Computed values

Compound, Symmetry, Case, Method, Remark, ²⁷Al Fermi contact coupling A_iso [MHz], ²⁷Al dipolar hyperfine coupling b (A∥ = a_iso + 2b) [MHz]
wurtzite AlN, "P6_3mc, hexagonal", "N_{Al} defect, charge -3, spin 1/2, about C1 symmetry, nucleus: Al with 4 N at 1.83 to 1.90 Å, 3.64 Å from the atom with the most spin", HSE06, the isotropic part lacks core polarization, 4.92, 0.47
sapphire (Al2O3), -, "nearest-neighbor H_{i}–F_{O} pair, charge +1, spin 1/2, about C1 symmetry, nucleus: Al with 5 O at 1.86 to 1.95 Å, 1 H at 1.93 Å and 1 F at 2.03 Å, 1.93 Å from the atom with the most spin", r2SCAN on HSE06 geometries, this charge is never the stable one; the isotropic part lacks core polarization, -21.2, 3.64